Computed values

InGaZnO4 quenched into the amorphous state at 270 K ps⁻¹, O atom (bonded to 2 Ga and 1 Zn; 2.84 Å from the defect) at an O vacancy (charge 0; the missing O was bonded to 1 Ga and 2 Zn; nearest metals Ga at 1.5 Å, Zn at 1.7 Å, Zn at 1.9 Å, Ga at 2.7 Å and Ga at 2.7 Å) by r²SCAN (remark: not checked against measurements; a learned potential made the glass; includes a lasting rearrangement of the glass; with the core hole its sign may differ) -> O 1s XPS binding energy shift (initial-state approximation) referenced to the mean of all O sites in the defect-free film -0.06 eV, O 1s binding energy shift without final-state effects, relative to the same atom in the absence of the defect 0.23 eV